First-principles data

regular Si-O bond near the interface of SiO2 on Si(001), 0.7 Å into the amorphous SiO2 from interface 1, total charge 0, reaction: among the atoms of Si-O + H2O, a step that breaks O-H and forms Si-O and O-H; r2SCAN+rVV10 + transition-state theory with a kT/h prefactor (remark: one path at one site in one model; a more direct path may be much lower; the reactants have a lower arrangement; not checked against measurements); log₁₀ of the forward reaction rate (s⁻¹) including zero-point energy at 125 °C 0.4; log₁₀ of the forward reaction rate (s⁻¹) including zero-point energy at 400 °C 5.7